Computed values

DFT (PBE) gives fcc iridium [Fm-3m] (under biaxial strain of +1.5% in the (111) plane) a density of electronic states g(E) within roughly 0.2 eV on either side of the Fermi level of 0.990 states/eV per atom, a mean carrier speed at the Fermi energy of 7.432 10⁵ m/s, an elastic strain energy of 14.44 meV per atom and an average in-plane normal stress (+ tensile, − compressive) of 10.37 GPa.